With r2SCAN+rVV10, we obtain for a Ga atom (bonded to 3 C, and to O of the surface) of intact adsorbed GaEt3 on amorphous Al2O3 with 7.2 OH per nm² (coverage 0.90 per nm²) (remark: one small patch, and a learned potential made the glass; the surface is metastable, as it has a lower form) a shortest bond length Ga-C of 1.98 Å, a longest bond length Ga-C of 2.02 Å, a bond length Ga-O (to the surface) of 2.07 Å and a height above the adsorbate-free surface's top heavy atom of 0.8 Å.
Calculations on a Ga atom (bonded to 3 C, and to O of the surface) of intact adsorbed GaMe3 on bare non-crystalline InGaZnO4 (adsorption density 0.86 nm⁻²) with r2SCAN+rVV10 (remark: one small patch, and a learned potential made the glass; at best metastable, as a reacted form is lower) yield a shortest bond length Ga-C of 1.95 Å, a longest bond length Ga-C of 2.08 Å, a bond length Ga-O (to the surface) of 2.00 Å and a height above the adsorbate-free surface's top heavy atom of 1.3 Å.
Calculations on a Ga atom (bonded to 3 C, and to N of the surface) of intact adsorbed GaMe3 on amorphous Si3N4 with 4.3 NH2 and 4.3 NH per nm² (coverage 0.86 per nm²) with r2SCAN+rVV10 (remark: one small patch, and a learned potential made the glass; the surface is metastable, as it has a lower form) yield a shortest bond length Ga-C of 1.98 Å, a longest bond length Ga-C of 1.99 Å, a bond length Ga-N (to the surface) of 2.15 Å and a height above the adsorbate-free surface's top heavy atom of 0.7 Å.
Calculations on a Ga atom (bonded to 3 C, and to 3 Cu of the surface) of intact adsorbed GaEt3 on clean Cu(111) (adsorption density 1.14 nm⁻²) with r2SCAN+rVV10 yield a shortest bond length Ga-C of 2.02 Å, a longest bond length Ga-C of 2.03 Å, a shortest bond length Ga-Cu (to the surface) of 2.66 Å, a longest bond length Ga-Cu (to the surface) of 2.69 Å and a height above the adsorbate-free surface's top heavy atom of 2.3 Å.
Calculations on a Ga atom (in C2H6Ga; bonded to 2 C, and to 2 Si and 2 Ti of the surface) of reacted GaMe3 (split into C2H6Ga (on Si and Ti) and CH3 (on Si and Ti)) on bare C54-phase TiSi2(001) (adsorption density 0.64 nm⁻²) with r2SCAN+rVV10 (remark: the thin slab distorts; the surface is metastable, as it has a lower form; other products may be lower) yield a shortest bond length Ga-C of 2.00 Å, a longest bond length Ga-C of 2.01 Å, a shortest bond length Ga-Si (to the surface) of 2.42 Å, a longest bond length Ga-Si (to the surface) of 2.44 Å, a shortest bond length Ga-Ti (to the surface) of 2.74 Å and a longest bond length Ga-Ti (to the surface) of 2.93 Å.